Computed values

With PET-OMAD-S (machine-learned potential), we obtain for Be2Cd3S3Te2 in No. 119 (remark: without LO-TO splitting) a highest optical phonon frequency at Γ of 492 1/cm.

With DFT (PBEsol), we obtain for AuScSn in No. 62 (remark: without LO-TO splitting) a highest optical phonon frequency at Γ of 222 1/cm.

With PET-OMat-S (machine-learned potential), we obtain for CoFe4Ni2Pd in No. 139 (remark: without LO-TO splitting) a highest optical phonon frequency at Γ of 271 1/cm.

With PET-OMat-S (machine-learned potential), we obtain for ordered PbS0.1Se0.1Te0.8 in No. 12 (remark: without LO-TO splitting) a highest optical phonon frequency at Γ of 170 1/cm.